Ir (space group Fm-3m), cleavage through a sheet of Pb on Ir sites in the (111) plane, 3.91 Pb per nm² or 1 per 4 primitive cells of the plane, neutral cell, cut between atomic planes 2.22 Å apart; r2SCAN meta-GGA (remark: this method missed its lab check); change in relaxed ideal work of fracture per Pb atom (energy at the new surface minus that in the bulk, negative if embrittling): -3.30 eV; relative change in relaxed W_sep vs. the pure crystal: -41.0 %